trigonal lanthanum lutetium oxide LaLuO3 (P3m1, trigonal), (11-20)-oriented surface, slab thickness = 7.5 Å by SevenNet-0 (machine-learned potential) -> surface energy γ 0.90 J/m2
monoclinic tin germanide SnGe (Cm, monoclinic), neutral H at an interstitial site, Ge-rich case, periodic cell with 36 atoms by PET-MAD-S 1.6 (machine-learned potential) -> formation energy E_f 1.24 eV
HfTi2N2 (Immm), (100) surface, 4.6 Å film by HSE06 -> E_vac − E_F 3.18 eV
manganese gallium selenide Mn2Ga2Se5, Si substituting for Ga in a sheet, with 25% silicon by HSEsol (remark: not the ground state; doubtful: this k-mesh is coarse for a metal) -> E_vac − E_F 3.74 eV
HfFeGe (P4/nmm) by PBEsol -> c33 267.4 GPa, c44 57.23 GPa, Hill-averaged Poisson ratio 0.295, v_L (polycrystal) 4.752 km s⁻¹, shear sound speed (polycrystalline) 2.564 km s⁻¹, Debye temperature (elastic) 343.5 K
SrIn8 (I4/mmm) by PBEsol -> D(E) averaged from about 0.2 eV below to about 0.2 eV above E_F 0.451 states/eV per atom, Hill-averaged shear modulus G_H 13.13 GPa, Hill-averaged Young's modulus 35.54 GPa, c11 74.97 GPa, c12 19.76 GPa, c13 30.39 GPa
HfNb2C2 (C2/m), Na substituting for Hf, 1 in 7 by vdW-DF3-opt2 -> D(E) averaged from about 0.4 eV below to about 0.4 eV above E_F 0.430 states/eV per atom
CaCrO3, (001) film, about 8 Å thick, with Se for the outermost O by PBEsol+DMFT -> highest long-lived on-site d-electron moment in the paramagnetic (PM) phase 2.817 μB, largest instantaneous d-shell magnetic moment 2.994 μB
trigonal platinum zinc germanide Pt2ZnGe2 (P-3m1, trigonal), (0001)-oriented surface, slab thickness = 10.3 Å by HISS -> D(E) averaged from about 0.2 eV below to about 0.2 eV above E_F 0.173 states/eV per atom
trigonal niobium tungsten vanadium sulfide NbWV2S8 (P3m1, trigonal), Ta substituting for Nb, substituted fraction x = 1/4 by HSE06+D3(BJ) -> highest spin moment of any atom 1.049 μB
rhombohedral indium gallium oxide InGaO2 (R-3m, rhombohedral), (10-10)-oriented surface, slab thickness = 4.3 Å by PBEsol -> surface energy γ 1.05 J/m2
Sc-Pd compound ScPd, (110)-oriented film, thickness ~9 Å, Zr replacing the outermost Sc atoms by HSE06 -> D(E) averaged from about 0.2 eV below to about 0.2 eV above E_F 0.634 states/eV per atom
21R-SiC, Mn substituting for Si (site 1 of 7), with 14.3% manganese by mBEEF -> calculated energy separation between the highest filled and lowest empty states 0.000 eV
RhPt3 (Pm-3m), (111) surface, 6.7 Å film by r2SCAN -> E_vac − E_F 5.63 eV
Rb2N3I (P4/mbm) by TASK -> calculated widest gap in the density of states around E_F 6.139 eV, calculated energy separation between the highest filled and lowest empty states 6.139 eV
trigonal Ta2W4CN5 (P3m1, trigonal) by PBEsol -> D(E) averaged from about 0.4 eV below to about 0.4 eV above E_F 0.332 states/eV per atom
D019 Fe3Ga, Co substituting for Fe, substituted fraction x = 1/18 by r2SCAN -> D(E) averaged from about 0.4 eV below to about 0.4 eV above E_F 0.589 states/eV per atom, spin polarisation near the Fermi level -41.88 %, cell spin magnetic moment 44.15 μB, highest spin moment of any atom 2.709 μB
triclinic CoSb2F12 (P-1, triclinic) by rVV10 -> lowest Γ-point phonon frequency excluding acoustic modes (imaginary reported as negative) 72.03 1/cm
francium lutetium selenide FrLuSe2, (11-20)-oriented film, around 8 Å in thickness, indices relative to the ordered structure's axes by PBEsol -> ionization potential (IP) 4.20 eV
monoclinic ZrNbSe2Te2 (P2/m, monoclinic), Bi substituting for Te, substituted fraction x = 1/8 by mBEEF (remark: doubtful: it includes the strain energy of another functional's geometry) -> substitutional energy 1.33 eV
Co2Ni3 (I4/mmm), (110) surface, 5.2 Å film by WC -> D(E) averaged from about 0.2 eV below to about 0.2 eV above E_F 1.481 states/eV per atom, spin polarisation near the Fermi level -75.03 %, highest spin moment of any atom 1.914 μB
alpha-TeO2 (P4_12_12, tetragonal) by PBEsol -> incompressibility 44 GPa [measured: bulk modulus = 44.4 GPa (tetragonal)]
tetragonal magnesium rhodium cobalt boride Mg2Rh5CoB2 (P4/mbm, tetragonal), Cu substituting for Mg, substituted fraction x = 1/8 by r2SCAN -> a 9.303 Å, lattice parameter c 2.891 Å, average distance from the dopant site to its 15 nearest neighbors 2.803 Å, lattice volume change on a per-atom basis -0.592 %
BiSbTe2Se, sheet by PBEsol -> CBM depth below vacuum 4.65 eV
tetragonal gadolinium nickel arsenide GdNi4As2 (P4_2/mnm, tetragonal), (001)-oriented surface, slab thickness = 9.3 Å by r2SCAN -> E_vac − E_F 4.12 eV
orthorhombic Ti-Ru-Ir compound Ti6Ru5Ir (Immm, orthorhombic), (001)-oriented surface, slab thickness = 6.5 Å by HSE06 -> calculated VBM–CBM gap 0.00 eV
triclinic Zn2Sn2As3Sb (P1, triclinic) by PBEsol -> volume per atom 26.5 Å^3/atom
tetragonal Rh-Pt compound Rh5Pt4 (I4/mmm, tetragonal), (001)-oriented surface, slab thickness = 5.8 Å by r2SCAN (remark: doubtful) -> D(E) averaged from about 0.2 eV below to about 0.2 eV above E_F 1.694 states/eV per atom
orthorhombic sodium zinc tin sulfide Na2ZnSn2S6 (Fdd2, orthorhombic), In substituting for Sn, substituted fraction x = 1/8 by PBEsol (remark: doubtful: the moment doesn't fit the electron count, so bands are partly filled on this k-mesh) -> cell spin magnetic moment 0.546 μB, highest spin moment of any atom 0.139 μB
orthorhombic Cd5SSe4 (Immm, orthorhombic), (100)-oriented surface, slab thickness = 7.9 Å by r2SCAN -> ionization potential (IP) 5.29 eV
monoclinic Ge2Si (P2_1, monoclinic) by MACE-MPA-0 (machine-learned potential) -> E_f 0.20 eV atom⁻¹
La4PtZn3 (P4/mmm) by HSE03 -> D(E) averaged from about 0.4 eV below to about 0.4 eV above E_F 0.755 states/eV per atom